Computed values

With DFT (r2SCAN), we obtain for a Zn atom (bonded to 4 O; 3.33 Å from the defect) at interstitial H (charge +1; as a hydroxyl; nearest metals Ga at 2.4 Å, Zn at 2.6 Å, In at 2.7 Å, Ga at 3.2 Å and Zn at 3.3 Å) in reduced-density amorphous InGaZnO₄ (ρ = 4.75 g cm⁻³) (remark: such values missed their lab check; a learned potential made the glass; includes a lasting rearrangement of the glass) a QCC C_Q for Zn-67 of -14.4 MHz and a quadrupole asymmetry parameter η of 0.80.

Calculations on a Zn atom (bonded to 4 O; 3.21 Å from the defect) at an O vacancy holding one H (charge +1; as H on metal; the missing O was bonded to 2 Ga and 1 Zn; nearest metals Zn at 1.9 Å, Ga at 2.0 Å, Ga at 2.4 Å, Zn at 3.2 Å and Ga at 3.3 Å) in amorphous oxide of Ga and Zn in the atomic ratio 1:2 with DFT (r2SCAN) (remark: such values missed their lab check; a learned potential made the glass) yield a QCC C_Q for Zn-67 of 31.7 MHz and a quadrupole asymmetry parameter η of 0.10.